Simulation summary

Calculations on La3Pd4Cu4 (Immm) with SevenNet-0 (machine-learned potential) (remark: without LO-TO splitting) yield a top zone-centre optical mode of 189 cm-1.